DFT results

With B3LYP-D4/C-PCM, we obtain for the second transition state in the aqueous cleavage of the Ge-Ge bond of Ge(GeH3)(OH)F-GeH3 (a cluster model of germanium) by F⁻ (3 further explicit waters, etchant at 1 mol/L, associative path; at this point: Ge-O forms and Ge-Ge breaks) a Ge-Ge distance (bond to the leaving group) of 4.381 Å, a magnitude of the imaginary frequency of 93 cm-1, a Ge-O distance (forming bond) of 3.014 Å and an angle between the forming bond and the bond to the leaving group of 56 degrees.
With HSE06 on r2SCAN geometries, we obtain for an O atom (bonded to 2 Ga and 1 Zn; 3.27 Å from the defect) at interstitial H (charge -1; as a hydroxyl; nearest metals Ga at 2.4 Å, Ga at 2.5 Å, Zn at 2.8 Å, Ga at 2.8 Å and Zn at 3.3 Å) in a-GaZnO (Ga:Zn = 1:2) (remark: such values missed their lab check; a learned potential made the glass; it may ionize in a larger cell; metals trap two of the electrons, and in HSE06 such forms are almost never as stable as charge +1; includes a lasting rearrangement of the glass) a quadrupole coupling C_Q of ¹⁷O of 4.79 MHz.
Calculations on the ligand transfer F* + Hacac → acac* + HF, which hands acac to a top Li atom (originally bonded to 5 F) on LiF(100) surface (lateral cell area of 1.18 nm²) with HSE06-D3(BJ)//r2SCAN+rVV10 (remark: r2SCAN+rVV10 missed its lab check on barriers; a higher saddle may lie on the way; a lower path may exist; includes a rearrangement after desorption; the barrier may be largely the molecule's release from another site; the saddle may be that of another motion) yield an overall barrier (largest rise from any state to a later one, desorption included) of 2.13 eV.
Calculations on an O atom (bonded to 2 Si at 1.61 to 1.62 Å with an angle of 132°; 2.2 Å from the defect's centre; 5.7 Å into the amorphous SiO2 from the other interface) at an O vacancy (charge 0; 5.8 Å into the amorphous SiO2 from the interface) in a stack of orthorhombic Hf0.5Zr0.5O2(100) film on an amorphous SiO2 substrate with r2SCAN ΔSCF on HSE06 geometries (remark: atoms' shifts narrowly missed their lab check; one small model of the interface; the alloy is an ordered stand-in) yield a core-level O 1s binding-energy shift (relative to the same atom without the defect) of -0.12 eV.
Calculations on an O atom (bonded to 2 Ga and 1 Zn at 1.88 to 1.98 Å) in amorphous In-Ga-Zn oxide (In:Ga:Zn = 2:3:1) (defect-free, quenched sample 8) with HSE06 on r2SCAN geometries (remark: such values missed their lab check; a learned potential made the glass) yield a quadrupole coupling C_Q of ¹⁷O of 5.37 MHz.
Calculations on a Zn atom (bonded to 4 O; 3.73 Å from the defect) at an O vacancy holding one H (charge -1; as H on metal; the missing O was bonded to 1 Ga and 3 Zn; nearest metals Zn at 1.5 Å, Ga at 1.7 Å, Zn at 2.0 Å, Zn at 2.3 Å and Ga at 3.4 Å) in amorphous InGaZnO_x (In/Ga/Zn molar ratio 1/3/6) with LAK on r2SCAN geometries (remark: such values missed their lab check; a learned potential made the glass; metals trap two of the electrons, and in HSE06 such forms are almost never as stable as charge +1) yield a quadrupole coupling C_Q of ⁶⁷Zn of 26.1 MHz.
Calculations on one excess Ag atom in Ti5Si3 [P63/mcm, #193] (in a Si site, the original Si pushed off it) with r²SCAN yield a magnetic moment of Ag of 0 μB, a relaxation volume of 18.6 Å³, a shortest Ag-Ti distance of 2.68 Å and a shortest Ag-Si distance of 2.95 Å.
Calculations on the elementary step H2O(ad) → OH(ad) + H(ad) on acac-modified Rh(111) (ligand density 1.9 nm⁻²) (1.57 nm² cell, acac: acetylacetonate) with harmonic transition-state theory on optB88-vdW//rev-vdW-DF2 (remark: the same calculation in rev-vdW-DF2 missed its lab check on clean surfaces' barriers; any barrier to entering the layer is left out) yield a log10 of the reaction probability per collision from the gas (300 °C, if the layer doesn't block it) of -4.0.
Calculations on an O atom (bonded to 2 In and 2 Zn; 3.18 Å from the defect) at an O vacancy holding two H (charge +2; as one H on metal and a hydroxyl; the missing O was bonded to 3 In and 1 Zn; nearest metals Zn at 1.8 Å, In at 2.2 Å, In at 2.3 Å, In at 2.8 Å and In at 3.0 Å) in amorphous In-Zn oxide (In:Zn = 1:1) with r²SCAN (remark: not checked against measurements; a learned potential made the glass; without the cell's charged background, about 0.2 eV higher per unit of positive charge; with the core hole its sign may differ) yield an initial-state O 1s binding-energy shift (relative to its element's mean in the defect-free film) of -0.22 eV and an initial-state O 1s binding-energy shift (relative to the same atom without the defect) of 0.17 eV.
With r2SCAN+rVV10, we obtain for polar orthorhombic (Pca2_1) Hf0.5Zr0.5O2, Al on 3.12% of cation sites, Sc on 3.12% of cation sites, compensating O vacancies on 1.56% of O sites (zero pressure, single Hf15Zr15AlScO63 SQS realization, lowest switching path found with all atoms free to move independently, 32 f.u.) (remark: not checked against measurements) a switching barrier of 33.8 meV per formula unit.
With r2SCAN with a full core hole, we obtain for the mean spectrum of 8 random O atoms in a-GaZnO (Ga:Zn = 2:1) (quenched structure 3, no defects, broadening of 1 eV, energy axis shifted so the ZnO peak matches experiment) (remark: such values missed their lab check; a learned potential made the glass) an onset of the O K-edge absorption (where the cross-section reaches 0.25 Mb) of 532.64 eV, a centroid of the O K-edge absorption (over 528 to 548 eV) of 538.80 eV and a peak energy of the O K-edge absorption (the only peak) of 534.9 eV.
With r2SCAN+rVV10, we obtain for the reaction Si-N + H2 → Si-H + H-N of one molecule with one Si-N bond in Si4O5N2 in the amorphous state (activated complex, typical bond of 1.74 Å, Si bonded to 2 O and 2 N, leaving N to 3 Si at 115° and 126° to it) (remark: a learned potential made the glass; the highest of 3 saddles) a Bader charge of the attacked Si of 3.12 e, a Bader charge of the leaving N of -2.01 e, a Bader charge of the molecule's attacking H of -0.68 e and a Bader charge of the transferred H of 0.45 e.